Computed values

Calculations on Ge diffusion via vacancies in niobium monocarbide (NbC) (Fm-3m, No. 225) (substitutional on the C site, paired with V_C) with r2SCAN (remark: not checked against measurements; activation energies built on it missed their lab check) yield a migration barrier (in all three dimensions) of 3.26 eV and a top of the highest hop in which the guest moves (above the lowest guest-vacancy pair) of 3.26 eV. With PBEsol on r2SCAN geometries, we obtain for Os diffusion via vacancies in hafnium (Hf) (P63/mmc, No. 194) (substitutional on the Hf site, paired with V_Hf) (remark: not checked against measurements) a migration barrier (within the (001) plane) of 1.04 eV, a upper bound on the migration barrier (in all three dimensions) of 1.16 eV, a top of the highest hop in which the guest moves (above the lowest guest-vacancy pair) of 1.04 eV and a solute-vacancy binding energy (positive if they attract) of 0.20 eV.